Calculated properties

## Al₃GaMg₅O₁₂Zn (Cm, No. 8)
MACE-MPA-0 (machine-learned potential) results
E_form: -2.6 eV per atom

## CaNi₂Si (P6₃/mmc, No. 194)
PBEsol results
E_form: -0.5 eV per atom

## As₂GaIn₂Sb (010) surface (Imm2, No. 44), 6.4 Å slab
r²SCAN results
IP: 4.7 eV

## C₃Nb₂V₃W (R3, No. 146)
PET-OMat-S (machine-learned potential) results
E_form: -0.4 eV per atom